Calculated properties

formula & case & functional & unit-cell parameter a [Å] & c-axis lattice parameter [Å] & average distance from the dopant site to its 4 nearest neighbors [Å] & relative change in volume per atom [%] \\
\hline
reidite (zirconium orthosilicate) & Cd replacing Si, 1 out of 8 & DFT (r2SCAN) & 4.813 & 10.58 & 2.066 & 3.553 \\